DFT results

crystal  space group  system  functional  tensile surface stress averaged over directions [N/m]
TiNbC2  R-3m  (0001) surface, ending in half a plane of Ti over C  r²SCAN  -1.2
PX-phase lead(II) titanate  -  (110) surface, Pb-terminated, with O beneath  r²SCAN  0.1
Sr2Ag2Sn  C2/c  (001) surface, ending in half a plane of Sn over Sr  r²SCAN  0.7
InMo6S8  No. 148  (10-11) surface, terminated by half a plane of In, with S beneath  r²SCAN  0.0
CdSb2  I4122  (100) surface, ending in half a plane of Cd over Sb  r2SCAN+rVV10  0.2
Pt6Si5  No. 11  (10-1) surface, terminated by Pt (out of PtSi), with PtSi, Si (out of PtSi) and PtSi beneath  r²SCAN  2.4
hexagonal perovskite rubidium nickel trichloride  -  (10-10) surface, Rb-terminated, with Cl beneath  r2SCAN+U  0.1
ZrTi3Cu2  No. 99  (100) surface, terminated by half a plane of Ti2Cu, with ZrTiCu beneath  r²SCAN  2.4